With PBEsol, we obtain for Li2NaO3 (Amm2, orthorhombic) an average electron effective mass of 0.80 m₀.
With PBEsol, we obtain for Zn2SnGeO6 (R3) (-0.8% biaxial strain in the (0001) plane) an average electron effective mass of 0.21 m₀.
Calculations on Zr3HfO8 (Pmm2, orthorhombic) with RPBE yield an average electron effective mass of 0.83 m₀.
With r2SCAN, we obtain for Sn2ZnCdO6 (R3, rhombohedral) an average electron effective mass of 0.21 m₀.